Computed values

SnGe8Si3 (space group No. 25), point defect Vac_Ge× (site 6 of 8), 24-atom simulation cell, with respect to the elemental phases; r²SCAN; defect formation energy 1.93 eV
La6Sn2Te3S (space group P-1); HSE; mean density of states in a window of roughly ±0.4 eV centred on EF 0.326 states/eV per atom
V2WB6 (space group No. 191), (10-10) facet, 4.5 Å slab; GGA-PBEsol (remark: doubtful); mean density of states in a window of roughly ±0.2 eV centred on EF 0.323 states/eV per atom
Sc3Au2Cu (space group No. 123), (110) facet, 9.4 Å slab; r²SCAN+rVV10+SOC; WF 3.76 eV